First-principles data

r2SCAN+U gives In₂MoO₅ (C2/c, no. 15) a formation energy from the elements of -1.9 eV/atom.